Within MS2, L12 Ni<sub>3</sub>Ge (Pm-3m, cubic) (in the Ni<sub>3</sub>Mn lattice) is found to have a mean Fermi velocity of 1.965 10⁵ m/s and a largest spin moment on one atom of 0.089 μB.
full-Heusler FeCo<sub>2</sub>Ge was studied in DFT-LDA, where its mean Fermi velocity equals 2.092 10⁵ m/s and its largest spin moment on one atom equals 2.540 μB.
Within DFT (PBEsol), hexagonal close-packed nickel (+1.6% uniaxial deformation along [1-100]) (remark: doubtful) is found to have a mean Fermi velocity of 1.921 10⁵ m/s.
europium selenide (EuSe) (Fm-3m, cubic) was studied in r2SCAN meta-GGA, where its mean Fermi velocity equals 1.670 10⁵ m/s and its largest spin moment on one atom equals 6.531 μB. Experiment gives EuSe (Fm-3m) an ordered moment of 6.96 μB (NaCl type, for Eu, extrapolated to 0 K).
vanadium nitride (VN) (P-6m2, hexagonal) (in the NbN lattice) was studied in DFT (PBE), where its mean Fermi velocity equals 1.933 10⁵ m/s.
ω-Ta (P6/mmm) was studied in LDA (VWN), where its mean Fermi velocity equals 4.594 10⁵ m/s.
AuCuSbBi (P3m1, trigonal) was studied in WC (remark: doubtful), where its mean Fermi velocity equals 8.116 10⁵ m/s.
Within r2SCAN meta-GGA, cobalt(II) selenide (CoSe) (P6<sub>3</sub>/mmc, hexagonal) (ε = -3.6% along [0001], all other strain components zero) (remark: doubtful) is found to have a mean Fermi velocity of 3.054 10⁵ m/s.
Within r2SCAN meta-GGA, Co<sub>2</sub>PBr (P-6m2, hexagonal) ((0001)-plane biaxial strain: -1.5%, cell clamped out of plane) is found to have a mean Fermi velocity of 2.201 10⁵ m/s, an energy relative to the unstrained cell of 6.514 meV/atom and a mean in-plane stress, positive in tension of -4.851 GPa.
AuAg (Pm-3m, cubic) was studied in PBE+SOC (remark: doubtful), where its mean Fermi velocity equals 11.01 10⁵ m/s.
NiZnTe<sub>2</sub> (R3m, rhombohedral) was studied in DFT-LDA, where its mean Fermi velocity equals 5.138 10⁵ m/s.
Within DFT-LDA, AuGaSe2 (P3m1) (remark: doubtful) is found to have a mean Fermi velocity of 3.215 10⁵ m/s.